r2SCAN+SOC run on tetragonal NbRu2Pt in P4/mmm, Pt_Nb^0 defect, simulation box of 32 atoms finished: electronic density of states near the Fermi level (within about 0.4 eV) = 0.810 states/eV per atom